DFT results

1. In-doped layered hexagonal Al0.83Sc0.17N (16.7% of cation sites, layers held flat), no applied stress, one SQS realization with cell contents Al32Sc8In8N48: PBEsol (remark: not checked against measurements) a 3.436 Å, c lattice parameter 4.374 Å
2. a-InGaZnO (In:Ga:Zn = 1:1:2), In atom (neighbours O at 2.04, 2.12, 2.13, 2.30, 2.36 and 2.38 Å; nearest metal Zn at 2.99 Å; 3.72 Å from the defect) at an O vacancy (charge +1; the missing O was bonded to 1 In and 3 Zn; nearest metals Zn at 1.9 Å, In at 1.9 Å, Zn at 2.3 Å, Zn at 2.5 Å and Zn at 3.5 Å): HSE06 on r²SCAN geometries (remark: a learned potential made the glass; this form is never the stable one in HSE06) N_s↑ − N_s↓ in the atom's PAW sphere 0.001 electrons, on-site p spin magnetisation within the PAW radius 0.000 electrons, d contribution to the atomic spin moment inside the PAW sphere 0.001 electrons